Computed values

Calculations on loss of one H atom from adsorbed CH2OH to the surface, forming HCHO* and H*, on Si-terminated CoSi2(111) with rev-vdW-DF2 yield a O-H distance in the transition state (breaking bond) of 1.31 Å, a magnitude of the transition state's imaginary frequency (rigid slab) of 1343 cm-1, a net Bader charge on the adsorbate in the transition state of -0.74 e and a zero-point correction to the forward barrier of -0.19 eV.
With rev-vdW-DF2, we obtain for loss of one H atom from adsorbed CH3OH to the surface, forming CH3O* and H*, on Si-terminated NiSi2(111) a O-H distance in the transition state (breaking bond) of 1.31 Å, a magnitude of the transition state's imaginary frequency (rigid slab) of 1364 cm-1, a net Bader charge on the adsorbate in the transition state of -0.47 e and a zero-point correction to the forward barrier of -0.19 eV.
With rev-vdW-DF2, we obtain for the reaction MoO(acac)2(OH)* → MoO2(acac)2* + H* on Mo(110) (acac: acetylacetonate) (remark: the program warned about an electronic state) a O-H distance in the transition state (breaking bond) of 1.26 Å, a magnitude of the transition state's imaginary frequency (rigid slab) of 1321 cm-1, a net Bader charge on the adsorbate in the transition state of -3.15 e and a zero-point correction to the forward barrier of -0.13 eV.
With rev-vdW-DF2, we obtain for the reaction CHOH* → HCO* + H* on Ni(111) a O-H distance in the transition state (breaking bond) of 1.38 Å, a magnitude of the transition state's imaginary frequency (rigid slab) of 1316 cm-1, a net Bader charge on the adsorbate in the transition state of -0.33 e and a zero-point correction to the forward barrier of -0.19 eV.
With rev-vdW-DF2, we obtain for the reaction CH3OH* + O* → CH3O* + OH* on W(110) a O-H distance in the transition state (breaking bond) of 1.22 Å, a H-O distance in the transition state (forming bond) of 1.19 Å, a magnitude of the transition state's imaginary frequency (rigid slab) of 744 cm-1, a net Bader charge on the adsorbate in the transition state of -1.20 e and a zero-point correction to the forward barrier of -0.12 eV.
With rev-vdW-DF2, we obtain for the reaction Hacac* → acac* + H* on Al/Rh-terminated RhAl(110) (Hacac: acetylacetone (enol), acac: acetylacetonate) a O-H distance in the transition state (breaking bond) of 1.24 Å, a magnitude of the transition state's imaginary frequency (rigid slab) of 1164 cm-1, a net Bader charge on the adsorbate in the transition state of -1.12 e and a zero-point correction to the forward barrier of -0.17 eV.
With rev-vdW-DF2, we obtain for Hacac* → acac* + H* on the Cu(111) surface (Hacac: acetylacetone (enol), acac: acetylacetonate) a O-H distance in the transition state (breaking bond) of 1.42 Å, a magnitude of the transition state's imaginary frequency (rigid slab) of 1057 cm-1, a net Bader charge on the adsorbate in the transition state of -0.46 e and a zero-point correction to the forward barrier of -0.22 eV.
Calculations on the reaction OH* → H* + O* on Ru(0001) precovered with 11.8 O per nm² (1.02 nm² cell) with rev-vdW-DF2 (remark: the layer rearranges into a higher form than its reference, and a lower one may exist) yield a O-H distance in the transition state (breaking bond) of 1.43 Å, a magnitude of the transition state's imaginary frequency (rigid slab) of 1232 cm-1, a net Bader charge on the adsorbate in the transition state of -0.57 e and a zero-point correction to the forward barrier of -0.18 eV.
Calculations on the surface reaction H2O* + Cl* → HCl* + OH* on the Al-terminated RuAl(100) surface with rev-vdW-DF2 yield a O-H distance in the transition state (breaking bond) of 2.75 Å, a H-Cl distance in the transition state (forming bond) of 1.31 Å, a magnitude of the transition state's imaginary frequency (rigid slab) of 251 cm-1, a net Bader charge on the adsorbate in the transition state of -1.00 e and a zero-point correction to the forward barrier of -0.13 eV.
With rev-vdW-DF2, we obtain for the reaction Me-amd* + H2O* → HMe-amd* + OH* on Rh(111) (HMe-amd: N,N'-dimethylacetamidine, Me-amd: N,N'-dimethylacetamidinate) a O-H distance in the transition state (breaking bond) of 1.20 Å, a N-H distance in the transition state (forming bond) of 1.34 Å, a magnitude of the transition state's imaginary frequency (rigid slab) of 893 cm-1, a net Bader charge on the adsorbate in the transition state of -0.53 e and a zero-point correction to the forward barrier of -0.11 eV.
Calculations on COH(ads) → CO(ads) + H(ads) on Al-terminated γ-TiAl(110) with rev-vdW-DF2 yield a O-H distance in the transition state (breaking bond) of 1.32 Å, a magnitude of the transition state's imaginary frequency (rigid slab) of 1422 cm-1, a net Bader charge on the adsorbate in the transition state of -2.27 e and a zero-point correction to the forward barrier of -0.19 eV.
With rev-vdW-DF2, we obtain for the reaction MoO(OH)Cl2* → MoO2Cl2* + H* on Si-terminated tetragonal MoSi2(112) a O-H distance in the transition state (breaking bond) of 1.39 Å, a magnitude of the transition state's imaginary frequency (rigid slab) of 1379 cm-1, a net Bader charge on the adsorbate in the transition state of -2.81 e and a zero-point correction to the forward barrier of -0.19 eV.
With rev-vdW-DF2, we obtain for loss of one H atom from adsorbed H2O to the surface, forming OH* and H*, on Si-terminated Mo5Si3(110) a O-H distance in the transition state (breaking bond) of 1.23 Å, a magnitude of the transition state's imaginary frequency (rigid slab) of 1380 cm-1, a net Bader charge on the adsorbate in the transition state of -0.32 e and a zero-point correction to the forward barrier of -0.16 eV.
With rev-vdW-DF2, we obtain for the surface step OH(ads) → H(ads) + O(ads) on C54-phase TiSi2(111) with Si termination a O-H distance in the transition state (breaking bond) of 1.31 Å, a magnitude of the transition state's imaginary frequency (rigid slab) of 1404 cm-1, a net Bader charge on the adsorbate in the transition state of -1.25 e and a zero-point correction to the forward barrier of -0.16 eV.
With rev-vdW-DF2, we obtain for the reaction H2O* + Cl* → HCl* + OH* on Ru/Si-terminated CsCl-type RuSi(110) a O-H distance in the transition state (breaking bond) of 2.61 Å, a H-Cl distance in the transition state (forming bond) of 1.30 Å, a magnitude of the transition state's imaginary frequency (rigid slab) of 229 cm-1, a net Bader charge on the adsorbate in the transition state of -0.83 e and a zero-point correction to the forward barrier of -0.12 eV.
Calculations on the reaction Hdmap* → dmap* + H* on Al/Ni-terminated NiAl(110) (Hdmap: 1-dimethylamino-2-propanol, dmap: 1-dimethylamino-2-propoxide) with rev-vdW-DF2 yield a O-H distance in the transition state (breaking bond) of 1.31 Å, a magnitude of the transition state's imaginary frequency (rigid slab) of 1050 cm-1, a net Bader charge on the adsorbate in the transition state of -0.57 e and a zero-point correction to the forward barrier of -0.17 eV.